DFT results

We ran transition-state theory on rev-vdW-DF2//r2SCAN+rVV10 on the reaction HfCl4 → HfCl3* + Cl* on OH-terminated monoclinic HfO₂(1̄11) (2.3 terminal and 2.3 bridging OH nm⁻²) (1.31 nm² supercell, gas pressure 10 Pa) (remark: this method missed its lab check on sticking probabilities; a higher saddle may lie on the way; other bonds change too; the product can fall back, so it assumes a further step that takes 1 s) and found that its log10 of the net rate per site in s⁻¹ at 150 °C, ignoring competing reactions is -1.8, its log10 of the net rate per site in s⁻¹ at 250 °C, ignoring competing reactions is -1.5, its log10 of the net rate per site in s⁻¹ at 350 °C, ignoring competing reactions is -1.3 and its log10 of the net rate per site in s⁻¹ at 450 °C, ignoring competing reactions is -1.2.

When the reaction O-SiH3* + H2O → O-SiH2(OH)* + H2 (co-reactant's ligand exchange; following O-H* + SiH3(NiPr2) → O-SiH3* + HNiPr2; the grafted Si is bonded to one O of the surface) on amorphous SiO₂ surface bearing 4.1 OH groups per nm² (slab model with a 1.45 nm² lateral cell) is calculated with transition-state theory on ωB97M-V//r2SCAN+rVV10 with a CCSD(T) cluster correction (remark: r2SCAN+rVV10 missed its lab check on barriers; one patch of a glass that a learned potential made), the log₁₀ of the rate of crossing the barrier from the gas, per free site, in s⁻¹, at p = 1 Torr and T = 100 °C is -11.0, the log₁₀ of the rate of crossing the barrier from the gas, per free site, in s⁻¹, at p = 1 Torr and T = 200 °C is -8.8, the log₁₀ of the rate of crossing the barrier from the gas, per free site, in s⁻¹, at p = 1 Torr and T = 300 °C is -7.3, the log₁₀ of the rate of crossing the barrier from the gas, per free site, in s⁻¹, at p = 1 Torr and T = 400 °C is -6.3, the lg(k/s⁻¹), adsorbed state → TS, at 100 °C is -8.0 and the lg(k/s⁻¹), adsorbed state → TS, at 200 °C is -4.2.